Computed values

BiCuIrO5 (P-1) was studied in r2SCAN+U, where its plasma energy equals 1.88 eV, its Fermi velocity v_F (rms) equals 2.50 ×10⁵ m/s, its ρλ equals 36.8 ×10⁻¹⁶ Ω m², its minimum plasma frequency equals 1.34 eV, its maximum plasma frequency equals 2.24 eV and its figure of merit ρλ along the optimal transport axis equals 27.0 ×10⁻¹⁶ Ω m².
Ca2Cu3ZnGe4 (P-4m2, no. 115) was studied in DFT (r2SCAN), where its ρ × λ (worst axis) equals 24.0 ×10⁻¹⁶ Ω m².
Within DFT (r2SCAN), CuGa (C2/m) is found to have a R at λ = 450 nm of 68 %, a R at λ = 550 nm of 66 %, a R at λ = 633 nm of 69 % and a R at λ = 650 nm of 69 %.
RbTlMoS4 (Cmcm, no. 63) was studied in r2SCAN+rVV10 shifted to the HSE06 gap, where its calculated blueshift of the absorption onset from the bandgap equals 0.34 eV, its direct absorption edge (α = 10 μm⁻¹) equals 1.89 eV, its 589 nm absorption coefficient due to k-conserving transitions equals 12 per μm and its photovoltaic efficiency limit of a 0.5 μm film from direct optical transitions equals 24.6 %.
Within DFT (r2SCAN), Pd8Ga2Ge (Immm, no. 71) is found to have an imaginary dielectric function ε_2 (interband only) at 3 eV of 10 and an imaginary dielectric function ε_2 (interband only) at 5 eV of 5.9.
Within DFT (r2SCAN), Ca7Sn3O2 (Cmmm) is found to have a CIELAB lightness L* of 69, an a* (CIELAB colour) of 1, a b* of 2 and a C*_ab of 2.
LaSc4In5 (P4/mmm, no. 123) was studied in DFT (r2SCAN), where its width of the photon-energy range with hyperbolic dispersion equals 0.00 eV and its interband ε_2 averaged over 800–2500 nm equals 42.
Tl2BiScS4 (P2/m) was studied in r2SCAN+rVV10, where its mean atomic volume equals 25 Å^3/atom.
Within r2SCAN+U shifted to the HSE06 gap, TiF3 (Cmmm) is found to have a real part of the refractive index for E ∥ a at 589 nm of 1.51, a refractive index along the b axis at 589 nm of 1.52 and a refractive index along the c axis at 589 nm of 1.51.
VBrCl (P3m1, no. 156) was studied in r2SCAN+U+rVV10, where its average QTAIM charge of V equals 1.39 e, its average QTAIM charge of Br equals -0.65 e and its average QTAIM charge of Cl equals -0.73 e.
Within r2SCAN+rVV10, Rb3InOS2 (C2/m, no. 12) is found to have an average Bader volume of Rb of 29.0 Å^3, an average Bader volume of In of 18.0 Å^3, an average Bader volume of O of 20.6 Å^3 and an average Bader volume of S of 39.2 Å^3.
Ca3Y3Si4 (Amm2) was studied in DFT (r2SCAN), where its imaginary dielectric function ε_2 (interband only) at 0.5 eV equals 17, its imaginary dielectric function ε_2 (interband only) at 0.75 eV equals 13, its imaginary dielectric function ε_2 (interband only) at 1 eV equals 15, its imaginary dielectric function ε_2 (interband only) at 1.25 eV equals 16, its imaginary dielectric function ε_2 (interband only) at 1.5 eV equals 17 and its imaginary dielectric function ε_2 (interband only) at 2 eV equals 14.